HSE06 (partly with r2SCAN force constants) + T-matrix and Boltzmann transport predicts that Gd incorporated on the In sublattice (Gd_In) in ZB InAs (charge state 0, defect concentration 1×10²⁰ cm⁻³, T = 300 K, within the RTA) (remark: the same calculation in r2SCAN missed its lab check) has a phonon frequency f_50 at 50% of the accumulated κph of 0.92 THz and a MFP at the 50% point of the phonon thermal conductivity accumulation function of 280 nm.